DFT results

Task: estimate the DD-RSH-CAM result for Cu on Hf's site in HfO2 (Pca21) (remark: less sure for a partly filled d or f shell; the carriers may be the host's own; a charge may not be stable; this method missed its lab check).
Answer: transition level above valence band (+4/+3) 0.94 eV, transition level below conduction band (+4/+3) 6.16 eV, transition level above valence band (+3/+1) 1.35 eV and transition level below conduction band (+3/+1) 5.76 eV